At the DFT-HSE06 level, a missing Ga atom complexed with B replacing Ga in GaN (charge 0, spin 3/2, about C1 symmetry, nucleus: Ga with 4 N at 1.92 to 1.99 Å, 3.62 Å from the atom with the most spin) shows a CQ(⁶⁹Ga) of 15.5 MHz, a η of 0.70, a Voronoi spin population of the atom of -0.006 electrons, a s contribution to the site's PAW-sphere spin magnetisation of -0.006 electrons, a p contribution to the site's PAW-sphere spin magnetisation of -0.011 electrons and a Nd↑ − Nd↓ in the atom's PAW sphere of 0.008 electrons.

According to r²SCAN on HSE06 geometries, Ni on Ga's site in beta-Ga2O3 in C2/m (charge -1, spin 1, on the Ga site with 6 O at a mean 2.00 Å, about Cs symmetry, nucleus: Ga with 6 O at 1.95 to 2.09 Å, 3.06 Å from the atom with the most spin, mean of 2 alike) has a CQ(⁶⁹Ga) of 12.0 MHz and a Voronoi spin population of the atom of -0.001 electrons.

According to DD-PBE0 on HSE06 geometries, Li on Zn's site in InGaZnO4 in P2/m (Ga and Zn ordered in rows, charge +1, spin 1, about C1 symmetry, nucleus: Ga with 5 O at 1.85 to 2.10 Å, 1.98 Å from the atom with the most spin, mean of 2 alike) has a CQ(⁶⁹Ga) of 22.8 MHz and a Voronoi spin population of the atom of -0.010 electrons.